First-principles data

trigonal Cs3IBr2 (space group P-3m1, #164) / r2SCAN+rVV10 / minimum Cs–Br interatomic distance 3.62 Å / minimum Cs–I interatomic distance 3.81 Å